BLYP run on Ruddlesden-Popper Sr2ZrO4 in I4/mmm finished: calculated band gap Eg = 3.1 eV